DFT results

- Ti3Ir2Ga3 (space group No. 189), neutral antisite titanium on the gallium sublattice, 24-atom supercell: DFT-HSE06 near-Fermi-level density of states (DOS, window half-width ≈ 0.4 eV) 0.414 states/eV per atom
- Ba2ZnGa4Si3 (space group No. 115), neutral silicon vacancy (5-fold site), 30-atom supercell: vdW-DF2 near-Fermi-level density of states (DOS, window half-width ≈ 0.4 eV) 0.374 states/eV per atom
- zeta′-Au5Sn, zirconium-on-tin substitution, on 1 of 4 sublattice sites: r2SCAN+SOC near-Fermi-level density of states (DOS, window half-width ≈ 0.4 eV) 0.319 states/eV per atom
- BaLa2Se3 (space group No. 164), chlorine-on-selenium substitution (next to 3 Ba and 3 La), on 1 of 12 sublattice sites: DFT-r2SCAN near-Fermi-level density of states (DOS, window half-width ≈ 0.4 eV) 0.506 states/eV per atom
- PdCuP2O7 (space group No. 5), neutral oxygen vacancy (site 1 of 4), 33-atom supercell: DFT-PBEsol (remark: not the ground state) near-Fermi-level density of states (DOS, window half-width ≈ 0.4 eV) 0.548 states/eV per atom, electron spin polarization in an energy window around EF -7.47 %, total magnetization of the cell 2.986 μ_B, maximum local spin moment 0.645 μ_B
- MgHfZn2 (space group Fm-3m), Li substituting for Mg, 1 in 8: r2SCAN+SOC near-Fermi-level density of states (DOS, window half-width ≈ 0.4 eV) 0.288 states/eV per atom
- ErPdGa (space group No. 62): WC near-Fermi-level density of states (DOS, window half-width ≈ 0.4 eV) 3.486 states/eV per atom, electron spin polarization in an energy window around EF -85.31 %, maximum local spin moment 2.472 μ_B
- MgPd3In3 (space group No. 166): DFT (LDA) near-Fermi-level density of states (DOS, window half-width ≈ 0.4 eV) 0.409 states/eV per atom
- PdAl3 (space group Pnma), Ge substituting for Al (9-fold site), 1 in 24: WC near-Fermi-level density of states (DOS, window half-width ≈ 0.4 eV) 0.263 states/eV per atom
- NbWMo2Se8 (space group No. 44): rVV10 (remark: doubtful: the cell's symmetry or starting geometry may have kept it from a lower structure) near-Fermi-level density of states (DOS, window half-width ≈ 0.4 eV) 0.315 states/eV per atom
- ScAg3Zn2 (space group No. 194), hafnium-on-scandium substitution, on 1 of 6 sublattice sites: DFT-PBEsol near-Fermi-level density of states (DOS, window half-width ≈ 0.4 eV) 0.506 states/eV per atom
- La8P3NTe4 (space group R-3m), neutral Te vacancy (site 2 of 2), 32-atom cell: DFT-PBEsol near-Fermi-level density of states (DOS, window half-width ≈ 0.4 eV) 0.490 states/eV per atom
- MgCu2O3 (space group Pmmn), Fe substituting for Mg, 1 in 8: DFT (LDA) (remark: doubtful: the cells may be in different spin or electronic states, so their differences needn't come from the stated change) near-Fermi-level density of states (DOS, window half-width ≈ 0.4 eV) 0.413 states/eV per atom
- ZrMoSeTe3 (space group No. 156), antimony-on-tellurium substitution (site 3 of 3), on 1 of 12 sublattice sites: optB88-vdW near-Fermi-level density of states (DOS, window half-width ≈ 0.4 eV) 0.509 states/eV per atom
- Ag2RhCl6 (space group No. 148), neutral interstitial oxygen, 36-atom supercell: r2SCAN+D3(BJ) near-Fermi-level density of states (DOS, window half-width ≈ 0.4 eV) 0.649 states/eV per atom
- Lu5Ir2 (space group No. 15): vdW-DF2 near-Fermi-level density of states (DOS, window half-width ≈ 0.4 eV) 0.859 states/eV per atom
- ZrSnS2Se2, aluminum-on-tin substitution in a sheet, biaxial strain ε∥ = -0.5%, Al doping level 25%: optB88-vdW near-Fermi-level density of states (DOS, window half-width ≈ 0.4 eV) 0.334 states/eV per atom
- tetragonal SrCuO2, calcium-on-strontium substitution, on 1 of 8 sublattice sites: r2SCAN+D4+SOC near-Fermi-level density of states (DOS, window half-width ≈ 0.4 eV) 0.179 states/eV per atom
- Ti3Ta2Nb2N7 (space group No. 8): HSE03 near-Fermi-level density of states (DOS, window half-width ≈ 0.4 eV) 0.413 states/eV per atom
- Mn3Fe3Ga2 (space group No. 47), neutral antisite iron on the gallium sublattice, 32-atom supercell: DFT-r2SCAN near-Fermi-level density of states (DOS, window half-width ≈ 0.4 eV) 0.615 states/eV per atom, electron spin polarization in an energy window around EF -55.14 %, total magnetization of the cell 74.36 μ_B, maximum local spin moment 3.531 μ_B
- TaPd (space group P4/nmm): DFT-HSE06 near-Fermi-level density of states (DOS, window half-width ≈ 0.4 eV) 0.388 states/eV per atom
- Ti4RuNi3Si4 (space group No. 6): DFT-PBEsol near-Fermi-level density of states (DOS, window half-width ≈ 0.4 eV) 0.693 states/eV per atom
- Zr3Nb2MoN6 (space group No. 187): DFT-r2SCAN near-Fermi-level density of states (DOS, window half-width ≈ 0.4 eV) 0.430 states/eV per atom
- Ti6PdSn (space group No. 200), zirconium-on-titanium substitution, on 1 of 24 sublattice sites: DFT-HSE06 near-Fermi-level density of states (DOS, window half-width ≈ 0.4 eV) 0.629 states/eV per atom